Simulation summary

tetragonal LaMnNP (space group #129), +3% equibiaxial strain in (001)
functional: GGA-PBEsol
out-of-plane strain ε_⊥ for the (001) orientation: -3.198 %